Computed values

Compound; Space group; Functional; Remark; Result
Mg8GaAl2; Immm; DFT (r2SCAN); metallic, and in good metals electrons carry most of the heat; "Pugh's ratio B/G 2.25; longitudinal elastic wave velocity (v_l) 5.72 km/s; shear-wave speed c_s 3.02 km/s; v_m 3.38 km/s; T_Debye 365 K; minimum phonon thermal conductivity 0.86 W m⁻¹ K⁻¹"
Cr1 Na3 O4; P21, #4; r2SCAN+U; -; calculated VBM–CBM gap 0.63 eV
Au2 Ba1 Pd1; R-3m, #166; DFT (r2SCAN); -; "Im ε_inter at ħω = 0.5 eV 14; Im ε_inter at ħω = 0.75 eV 8.0; Im ε_inter at ħω = 1 eV 6.6; Im ε_inter at ħω = 1.25 eV 8.7; Im ε_inter at ħω = 1.5 eV 9.4; Im ε_inter at ħω = 2 eV 10"
Co1 Gd1 O4 Sr1; I4mm, #107; r2SCAN+U; -; "shortest Co–O bond length 1.89 Å; shortest Gd–O bond length 2.30 Å; shortest Sr–O bond length 2.38 Å"
Cu2 Mg1 O12 Si4; P-1, #2; DFT (r2SCAN); -; "E_hull 65 meV/atom; E_coh 5.62 eV per atom; density ρ 3.65 g/cm^3"
I6 Na5 Rb1; C2/m, #12; r2SCAN+rVV10; -; "average Bader charge of Rb 0.80 e; average Bader charge of Na 0.87 e; average Bader charge of I -0.86 e"
BaAl2Si2O8; P-3; DFT (r2SCAN); -; "average Bader charge of Ba 1.71 e; average Bader charge of Al 2.58 e; average Bader charge of Si 3.33 e; average Bader charge of O -1.69 e"
Sb2 Sc6 Se3 Sn1; C2/m, #12; DFT (r2SCAN); -; "bare Drude plasma energy 3.75 eV; lowest bare plasma energy over all polarisations 3.63 eV; lowest plasmon energy ħω_pl 16.44 eV; solar absorptivity of the opaque material 57 %; visible light transmittance of a 10 nm film 37 %; width of the photon-energy range with hyperbolic dispersion 0.00 eV"
Ba3 Mo1 O9 Pu2; Pc, #7; r2SCAN+U; -; "number of 5p electrons per barium atom in filled states 5.9; Ba 5p-band center vs. VBM (occupied states) -12.45 eV; number of 6d electrons per plutonium atom in filled states 1.5; Pu 6d-band center vs. VBM (occupied states) -3.99 eV; number of 5f electrons per plutonium atom in filled states 4.8; Pu 5f-band center vs. VBM (occupied states) -1.75 eV"
Cr1 Zn7; Fm-3m, #225; DFT (r2SCAN); -; "Re ε_r at 633 nm wavelength -20; ε_2 at 633 nm 32"
S1 Se3 Sn1 Zr1; Pmn21, #31; r2SCAN+rVV10; -; "4d-projected local density of states at the Fermi level per eV per zirconium atom 0.087; 5s-projected local density of states at the Fermi level per eV per tin atom 0.068; 5p-projected local density of states at the Fermi level per eV per tin atom 0.005; 4p-projected local density of states at the Fermi level per eV per selenium atom 0.14; 3p-projected local density of states at the Fermi level per eV per sulfur atom 0.050"
Y3AlS; Pnma; r2SCAN+rVV10; -; enthalpy of formation -1.12 eV per atom
Cu2 In1 Pd3; Cmmm, #65; DFT (r2SCAN); -; "intensity reflection coefficient at 450 nm 55 %; intensity reflection coefficient at 550 nm 60 %; intensity reflection coefficient at 633 nm 60 %; intensity reflection coefficient at 650 nm 61 %"
NaGd(SeO4)2; P-1; DFT (r2SCAN); -; magnetic moment on the gadolinium atom 6.88 μ_B
Al5 Cu3 La2; Ibam, #72; DFT (r2SCAN); -; "number of 5d electrons per lanthanum atom in filled states 2.3; lanthanum 5d band centre (filled states only, Fermi level at zero) -1.99 eV; number of 4f electrons per lanthanum atom in filled states 0.1; lanthanum 4f band centre (filled states only, Fermi level at zero) -1.65 eV; number of 3d electrons per copper atom in filled states 9.7; copper 3d band centre (filled states only, Fermi level at zero) -3.34 eV"
Ca3Hf2ZrN6; C2/m; DFT (r2SCAN); -; "principal EFG component V_zz at the Hf site 6.77 ×10²¹ V/m²; EFG asymmetry parameter η at the Hf site 0.00; magnitude of the Hf quadrupole coupling constant 552 MHz; highest nuclear quadrupole resonance frequency of hafnium 118 MHz; principal EFG component V_zz at the Zr site 3.36 ×10²¹ V/m²; EFG asymmetry parameter η at the Zr site 0.01"